DFT results

Compound & Case & Functional & Isotropic hyperfine interaction with the oxygen-17 nucleus [MHz] & ¹⁷O dipolar hyperfine coupling T (A∥ = a_iso + 2T) [MHz] & Quadrupolar coupling constant χ of oxygen-17 [MHz] & Integrated spin magnetization in the atom's Voronoi volume [electrons] \\
\hline
m-hafnium oxide & F(O)-La(Hf), charge +1, spin 1/2, on the O site with 3 Hf at a mean 2.08 Å, about C1 symmetry, nucleus: O with 1 O at 2.09 Å and 4 Hf at 2.21 to 2.46 Å, 2.09 Å from the atom with the most spin & DD-PBE0 on HSE06 geometries & -70.5 & -73.1 & -7.06 & 0.449 \\